Calculated properties

Q: What does RPBE give for a single Ru adatom at a close-packed step of Mo(110)?
A: The energy at the step's foot relative to the terrace is -0.161 eV.